Simulation summary

PBEsol on r2SCAN geometries run on TiSi (space group Pnma), dissolved In, rich limits set by the pure elements or spontaneous vacancies, ignoring other compounds (remark: the same calculation in r2SCAN missed its lab check) finished: equilibrium activation energy of diffusion by Si vacancies, from its most stable site (Ti-rich) = 4.25 eV, equilibrium activation energy of diffusion by Si vacancies, from its most stable site (Si-rich) = 5.96 eV